DFT results

At the VASP (PBEsol, Makov-Payne) level, threefold-coordinated oxygen vacancy adjacent to Zr and Al in polar HfO2 at Δμ(O) = −2 eV shows a thermodynamic trap depth for the first electron of 1.31 eV, a relaxation energy for the first trapped electron of 0.986 eV, an optical depth of the first trapped electron of 2.30 eV, a U (correlation energy) of 0.397 eV and a binding energy (BE) of 1.24 eV.